{"formula": "MoSi2", "sg": "I4/mmm", "case": "free-standing 1.36 nm thick (110) film, 6 atomic layers", "xc": "PBEsol on rescaled r2SCAN geometries", "electronic density of states at the Fermi energy, N(EF) [states/(eV atom)]": 0.342}
{"formula": "CoSi2", "sg": "Fm-3m", "case": "free-standing (110) nanofilm (thickness 0.75 nm), 4 atomic layers thick, top surface covered by an ordered fluorine overlayer at 5 atoms nm⁻²", "xc": "RPBE on rescaled r2SCAN geometries", "DOS(EF) normalised by the number of atoms in the conductor [states/(eV atom)]": 0.502}
{"formula": "CuAl2", "sg": "I4/mcm", "case": "free-standing (110) nanofilm (thickness 2.83 nm), 27 atomic planes, both surfaces ending in Al 0.77 Å above the adjacent Cu plane as cut", "xc": "r2SCAN meta-GGA", "electronic density of states at the Fermi energy, N(EF) [states/(eV atom)]": 0.347}
{"formula": "Al3Zr", "sg": "I4/mmm", "case": "Zr randomly substituted for Al, Al3Zr-type structure, defects on 4% of Al positions, 2.9 per 100 lattice sites overall", "xc": "LDA on PBEsol geometries", "electronic density of states at the Fermi energy, N(EF) [states/(eV atom)]": 0.34}
{"formula": "Nb", "sg": "Im-3m", "case": "free-standing (110) nanofilm (thickness 0.47 nm), 2-atomic-layer-thick film", "xc": "PBEsol + non-self-consistent spin-orbit coupling on rescaled r2SCAN geometries", "electronic density of states at the Fermi energy, N(EF) [states/(eV atom)]": 1.42}
{"formula": "Co", "sg": "P6_3/mmc", "case": "isolated [2-1-10] wire in vacuum, 0.87 nm in diameter,, periodic cell containing 14 atoms", "xc": "DFT (PBEsol)", "electronic density of states at the Fermi energy, N(EF) [states/(eV atom)]": 1.12}
{"formula": "Al3Ti", "sg": "I4/mmm", "case": "free-standing (001) nanofilm (thickness 1.07 nm), D022 structure, 5 atomic layers, both faces Al-terminated", "xc": "r2SCAN meta-GGA", "electronic density of states at the Fermi energy, N(EF) [states/(eV atom)]": 0.406}
{"formula": "NiAl", "sg": "Pm-3m", "case": "free-standing (100) nanofilm (thickness 0.72 nm), 5 atomic planes, top and bottom surfaces terminated by aluminum", "xc": "r2SCAN meta-GGA", "remark": "a slightly lower magnetic state may exist", "electronic density of states at the Fermi energy, N(EF) [states/(eV atom)]": 0.593}